Q: What does r²SCAN with semicore states give for an In atom (bonded to 5 O at 2.05 to 2.50 Å) in amorphous InZnO_x (In/Zn = 5/1) (defect-free, melt-quenched sample 7) (remark: such values missed their lab check, which had only other elements; a learned potential made the glass)?
A: The QCC C_Q for In-115 is 206 MHz.

Task: estimate the BEEF-vdW on rev-vdW-DF2 geometries result for an ordered monolayer of the phosphonic acid C10H6F17O3P (R-PO(OH)2 → RPO3H* + H*, R = 1H,1H,2H,2H-perfluorodecyl, H* on a surface anion) on bare (1-102) surface of α-Al2O3 (3-molecule cell, 3.08 molecules/nm²) (remark: not checked against measurements; protons moved, so the layer isn't quite the equation's product).
Answer: energy of reaction per attached molecule starting from the unfunctionalised substrate and the gas (negative if downhill) -4.30 eV

Task: estimate the r²SCAN result for magnesium diffusing interstitially in rhodium silicide (RhSi) (Pnma) (c > a > b).
Answer: Bader charge on Mg in the most stable configuration 1.59 e, magnetic moment of Mg in the lowest-energy state 0 μ_B, relaxation volume Ω_rel of the lowest-energy state 18.4 Å3, shortest Mg-Si distance in the lowest-energy state 2.40 angstrom and shortest Mg-Rh distance in the lowest-energy state 2.42 angstrom

Task: estimate the DD-r²SCAN result for Pd on Ge's site in diamond-cubic Ge (Fd-3m) (net spin 0 μB at charge 0 and 1 μB at charge -1) (remark: the spin is unsure).
Answer: transition level ε(0/-) measured from the VBM 0.43 eV and transition level ε(0/-) measured down from the CBM 0.27 eV

Q: What does optB88-vdW//rev-vdW-DF2 give for the reaction N2H4* → NH2NH* + H* on Ru(10-15) precovered with 1.2 DMBD per nm² (1.69 nm² cell, dmbd: 2,3-dimethylbutadiene) (remark: the same calculation in rev-vdW-DF2 missed its lab check on clean surfaces' barriers; the clean surface's cell may differ in width)?
A: The transition-state energy relative to that on the clean surface, both referenced to the gas phase is 0.10 eV.

Q: What does PBEsol on r²SCAN+rVV10 geometries give for a perovskite SrTiO3/SrHfO3 (110) superlattice ((m, n) = (1, 3) cation planes, stress σ = 0, SG P21, apc ≤ bpc) (remark: not checked against measurements)?
A: The average BEC of Sr along a is 2.52 e, the mean strontium dynamical effective charge along the b axis is 2.53 e, the average Born effective charge of Sr along the c axis is 2.50 e, the average BEC of Ti along a is 5.85 e, the mean titanium dynamical effective charge along the b axis is 5.82 e and the average Born effective charge of Ti along the c axis is 5.29 e.

Q: What does HSE06 ΔSCF give for an N atom (bonded to 4 Ga at 1.89 to 2.01 Å; 2.8 Å from the defect's centre; 1.4 Å into the GaN from the interface at the Ga face (0001) of GaN) at an O vacancy with added F (charge 0; spin moment 1 μB; 1.0 Å into the amorphous SiO2 from the interface at the Ga face (0001) of GaN) in a stack of SiO2/GaN structure with polar interfaces (remark: atoms' shifts narrowly missed their lab check; one small model of the interface; the mean of any spin-split line)?
A: The N 1s CLS vs. the mean BE in the defect-free GaN interior is -0.23 eV.

Task: estimate the LAK on r²SCAN geometries result for a Zn atom (bonded to 4 O; 3.71 Å from the defect) at an O vacancy holding one H (charge +1; as H on metal; the missing O was bonded to 2 In and 2 Zn; nearest metals Zn at 1.9 Å, In at 2.2 Å, In at 2.4 Å, Zn at 2.7 Å and Zn at 3.6 Å) in amorphous InZnO_x (In/Zn = 1/5) (remark: such values missed their lab check; a learned potential made the glass).
Answer: ⁶⁷Zn C_Q -23.0 MHz

Task: estimate the r²SCAN-D4/SMD//B3LYP-D4 result for the aqueous cleavage of the Si-H bond of Si(SiH3)3-H (a cluster model of silicon) by OH⁻ (2 further explicit waters, etchant at 1 mol/L, associative path) (remark: this method missed its lab check).
Answer: free energy of activation ΔG_act (25 °C, max. rise from reactants or any prior minimum) 59.6 kJ mol⁻¹ and log10 of the per-bond transition state theory rate in s⁻¹ at 25 °C in 1 M etchant 2.4

Task: estimate the r²SCAN+rVV10 result for the etch step (*Ge)(*Si)(*SiH)GeH + HCl(g) → (*Si)(*SiH)GeHCl + *GeH (HCl breaking the Ge-Ge back bond) on Si0.5Ge0.5(100)-(2×1), with one H on each dimer atom (at the Ge that starts bonded to H at 1.54, Si at 2.40, Si at 2.46 and Ge at 2.44 Å, whose 2.44 Å bond breaks, 1.22 nm² cell) (remark: one random arrangement of the alloy).
Answer: change in zero-point energy upon adsorption, before reaction 0.03 eV and ZPE correction to ΔE_rxn (product relative to separated reactants) 0.05 eV

Q: What does r²SCAN give for one excess Zn atom in cobalt disilicide (CoSi2) (Fm-3m) (on a Co site, having kicked out the Co atom) (remark: not checked against measurements)?
A: The formation energy relative to the most stable Zn site in the extreme Co-rich limit, where a native defect has zero formation energy is 0.48 eV, the formation energy relative to the most stable Zn site in the extreme Si-rich limit, where a native defect has zero formation energy is 1.07 eV and the ΔEf relative to the most stable Zn site (midpoint chemical potentials) is 0.60 eV.

Task: estimate the r²SCAN result for Ba/Nb co-substituted Pca2₁ HfO2 (Ba on 3.12% of cation sites, Nb on 6.25% of cation sites) (zero external stress, single Hf29Nb2BaO64 SQS cell, concerted ferroelectric switching via tetragonal geometry) (remark: not checked against measurements).
Answer: energy of the polarization-reversed state with respect to the starting state, for a fixed dopant arrangement -8.0 meV per formula unit and ½ΔP on switching, c-axis component 51.5 μC/cm²

Q: What does LAK on r²SCAN geometries give for an O atom (neighbours Ga at 1.87 Å (which has 4 O), Ga at 1.87 Å (4 O), In at 2.20 Å (3 O); 3.92 Å from the defect) at an O vacancy holding one H (charge 0; as H on metal; the missing O was bonded to 1 In and 2 Zn; nearest metals Zn at 1.6 Å, Zn at 2.0 Å, In at 2.1 Å, Zn at 3.8 Å and In at 4.0 Å) in a-InGaZnO4 at a low density of 5.24 g/cm³ (remark: a learned potential made the glass; it may ionize in a larger cell; this form is never the stable one in HSE06)?
A: The s contribution to the local spin moment in the PAW sphere is 0.012 electrons and the p-orbital spin population in the atom's PAW sphere is 0.045 electrons.

Task: estimate the r²SCAN+rVV10 result for indium-doped ZrO2 in the polar Pca2_1 phase, In on 6.25% of cation sites with compensating V_O on 1.56% of O sites ((001) film with εxx = εyy = 0% in the film plane, one Zr30In2O63 SQS supercell, homogeneous reversal, former spacer layers carrying the polarization afterwards and former polar layers acting as spacers) (remark: not checked against measurements).
Answer: ferroelectric switching barrier 36.2 meV per formula unit, energy of the polarization-reversed state with respect to the starting state, for a fixed dopant arrangement 9.4 meV per formula unit and ½ΔP on switching, c-axis component 49.7 μC/cm²

Task: estimate the GGA-PBEsol result for the band of the umbrella of CH3 bonded to C (mixed with the antisymmetric deformation of CH3 bonded to C; the lower in wavenumber of 2 such; one mode per cell) at the reacting site before the step Et* → CH2=CH2* + H* (earlier: Et is adsorbed alone) on clean (110) surface of molybdenum (cell area 1.1 nm²) (remark: such values missed their lab check in r2SCAN+rVV10).
Answer: ω_harm 1359 cm⁻¹

Q: What does ωB97X-D3(BJ) give for an intermediate in the gas-phase exchange of ligands between SnCl2 and SiF4 to give SnClF and SiClF3 (singlet state, after bond formation but before bond cleavage)?
A: The entropy relative to the separated reactants at 298 K and 1 bar is -147.2 J/(mol K) and the net Hirshfeld charge on the first reactant moiety is 0.26 e.

Task: estimate the r²SCAN on HSE06 geometries result for a nearest-neighbor Si(Hf)–Ti(Hf) pair in ferroelectric orthorhombic hafnium oxide (charge -3, spin 3/2, about C1 symmetry, nucleus: O with 1 Si at 1.68 Å and 2 Hf at 2.17 to 2.22 Å, 3.65 Å from the atom with the most spin) (remark: a state with opposed spins is lower; the ground state is unsure; the electron may be partly the host's own).
Answer: net unpaired spin inside the atomic Voronoi polyhedron 0.064 electrons

Q: What does LAK on r²SCAN geometries give for an O atom (bonded to 2 Ga and 1 Zn; 1.61 Å from the defect) at interstitial H (charge +1; as a hydroxyl; nearest metals Zn at 2.5 Å, Ga at 2.5 Å, Ga at 2.6 Å, Zn at 2.6 Å and Ga at 2.7 Å) in amorphous indium gallium zinc oxide with an atomic ratio of In:Ga:Zn = 1:4:1 (remark: such values missed their lab check; a learned potential made the glass)?
A: The oxygen-17 quadrupolar coupling C_Q is 3.82 MHz.

Q: What does r²SCAN give for Ir on Zr's site in monoclinic ZrO2 (P21/c) (net spin 2 μB at charge +1 and 1 μB at charge 0) (remark: the spin is unsure; the host also self-traps holes; such energies were too low in their lab check)?
A: The vertical PL energy, valence band hole captured by the defect at q = 0 is 0.51 eV and the Franck-Condon photoionization energy for hole release from charge +1 is 1.99 eV.

Q: What does r²SCAN give for brittle cleavage on a (111) plane containing an interstitial fluorine layer in rhodium (Rh) (Fm-3m) (fluorine sheet concentration 4.0/nm², equivalent to 1 in every 4 primitive planar cells, neutral supercell, split at an interlayer distance of 2.19 Å) (remark: r2SCAN probably overstates the clean faces' magnetism)?
A: The energy per unit area to pull the two half-crystals rigidly apart by 2.2 Å is 1.995 J m-2 and the ideal work of separation (rigid, fully separated) is 2.126 J m-2.

Task: estimate the B3LYP-D4/C-PCM result for the second intermediate in the cleavage of the Si–Ge bond of the SiGe cluster model Si(GeH3)(OH)2-GeH3 by HF2⁻ in aqueous solution (1 further explicit water, etchant at 1 mol/L, associative path; at this point: with the bond broken and a new group on the center).
Answer: Si–Ge distance to the leaving group 4.194 angstrom, Si–F bond distance (new bond) 1.632 angstrom and angle θ between the newly formed bond and the bond to the leaving group (LG) 99 degrees

Q: What does r²SCAN give for near-interface Ga vacancy in a pseudomorphic Al0.5Ga0.5N/GaN(0001) heterostructure (1.0 Å into GaN from interface 1, Ga-polarity (0001) face of GaN touching Al0.5Ga0.5N, 4 bonds to N) (remark: one site in one model; the same calculation in HSE06 missed its lab check)?
A: The defect effective U parameter centered on charge state -1 is 0.42 eV and the defect effective U parameter centered on charge state -2 is 0.41 eV.

Q: What does DD-r²SCAN give for Li on Ga's site next to Ti on Ga's site in beta-Ga2O3 (C2/m) (in its lowest form at each charge) (remark: the supercell may bias an open shell's anisotropy; not checked against measurements)?
A: The algebraically smallest eigenvalue of Pij, the elastic dipole tensor, in the +1 charge state with EF at the valence-band edge (positive if the crystal expands) is 2.7 eV, the elastic dipole P_mid (intermediate eigenvalue, positive for outward expansion of the crystal), charge +1, EF = VBM is 3.5 eV and the P1 in the +1 charge state for EF = Ev (elastic dipole principal values ordered P1 ≥ P2 ≥ P3, positive for dilatation of the crystal) is 9.4 eV.

Task: estimate the rev-vdW-DF2 result for the reaction 5 MoBr4(g) + 29/3 SiH3CH3(g) → Mo5Si3(s) + 20/3 SiBr3CH3(g) + 13 H2(g) + 3 CH4(g) (remark: this method missed its lab check, putting depositions too far uphill).
Answer: reaction energy (electronic) -16.89 eV, reaction free energy at 200 °C with each gas at 1 bar -19.77 eV, reaction free energy at 300 °C with each gas at 1 bar -20.32 eV and reaction free energy at 400 °C with each gas at 1 bar -20.89 eV